formula & space group & case & method & remark & result \\
\hline
orthorhombic AgCaSb & Pnma & +1.5% (001) biaxial strain & HSE06 & - & calculated smallest valence-to-conduction band gap at the same k-point 0.769 eV; median of the optical transition energies 3.329 eV; strain-induced change in total energy 2.830 meV/atom; mean biaxial stress (tension positive) 1.232 GPa \\
tetragonal PdOsHf$_{2}$P$_{2}$ & P$\bar{4}$m2 & - & LDA & doubtful: the gap is so narrow that the bands may be crossed or inverted & calculated smallest valence-to-conduction band gap at the same k-point 0.567 eV \\